Simulation summary

Au_W defect in a free-standing 2H-WSe₂ monolayer was studied in HSE06 (remark: such sites, shapes and spins missed their lab check), where its minimum Au–Se distance for defect charge +1 equals 2.48 Å, its Bader charge of the Au atom in charge state +1 equals 0.01 e, its N_↑ − N_↓ (q = 0) equals 3 μB, its minimum Au–Se distance for defect charge 0 equals 2.46 Å, its Bader charge of the Au atom in charge state 0 equals 0.04 e and its minimum Au–Se distance for defect charge -1 equals 2.46 Å.